Computed values

A surface O atom (bonded to 3 Hf, and to Hf of the adsorbate; 2.6 Å below the adsorbate-free surface's top heavy atom) beside the adsorbed product of the step O-H* + O-Hf(NEtMe)3* → (O)2Hf(NEtMe)2* + HNEtMe (earlier: Hf(NEtMe)4 binds at O-H and loses NEtMe as HNEtMe) on amorphous HfO2 with 6.7 OH per nm² (coverage 0.84 per nm²) was studied in r2SCAN on r2SCAN+rVV10 geometries (remark: one small patch, and a learned potential made the glass; the product may have lower forms), where its Q_Bader of O (ground state) equals -1.35 e and its Bader charge of O with the core hole (hole charge included) equals -0.83 e.
Within DD-r2SCAN, Sn on Si's site next to interstitial O in α-quartz SiO2 [P3221] (in its lowest form at each charge) (remark: not checked against measurements) is found to have an Ω_rel for q = +1 with E_F at the valence-band maximum of 25.2 Å3 and an Ω_rel for q = +1 with E_F at the conduction-band minimum of 45.9 Å3.